Computed values

[PBE0-D3(BJ)//ωB97X-D3(BJ)] gas-phase dissociative electron attachment e⁻ + GeCl2(NMe2) → GeCl(NMe2) + Cl⁻ (remark: not checked against measurements): thermochemical threshold energy at 0 K = -1.42 eV
[ωB97M-V//ωB97X-D3(BJ)] gas-phase dissociative ionization e⁻ + Zr(MeCp)2Me → Zr(MeCp)Me⁺ + MeCp + 2 e⁻ (remark: not checked against measurements): thermochemical threshold energy at 0 K = 10.36 eV
[PBE0-D3(BJ)//ωB97X-D3(BJ)] dissociative electron attachment to gas-phase RhI3 yielding RhI2⁻ + I (remark: not checked against measurements; includes a large, rough spin-orbit shift; a ground state's spin is unsure): thermochemical threshold energy at 0 K = -1.85 eV
[ωB97M-V//ωB97X-D3(BJ)] the gas-phase dissociative ionization e⁻ + MoMeCl4 → MoMeCl3 + Cl⁺ + 2 e⁻ (remark: not checked against measurements): thermochemical threshold energy at 0 K = 14.98 eV
[B2GP-PLYP-D3(BJ)//ωB97X-D3(BJ)] H⁻ production by DEA to gas-phase RuH2(PF3)3 with RuH(PF3)3 as the neutral fragment (remark: not checked against measurements): thermochemical threshold energy at 0 K = 2.55 eV
[ωB97M-V//ωB97X-D3(BJ)] gas-phase dissociative ionization e⁻ + AlMe2(OSiMe3) → AlMe2⁺ + OSiMe3 + 2 e⁻ (remark: not checked against measurements): thermochemical threshold energy at 0 K = 11.93 eV
[ωB97M-V//ωB97X-D3(BJ)] electron-impact cracking of Mo(CO)2(PH3) gas to Mo(CO)2⁺ + PH3 + 2e⁻ (remark: not checked against measurements; unsure, as CCSD(T) disagrees): thermochemical threshold energy at 0 K = 8.38 eV
[CCSD(T)//ωB97X-D3(BJ)] the gas-phase dissociative ionization e⁻ + NbOF → NbF + O⁺ + 2 e⁻ (remark: not checked against measurements; a large triples correction): thermochemical threshold energy at 0 K = 21.12 eV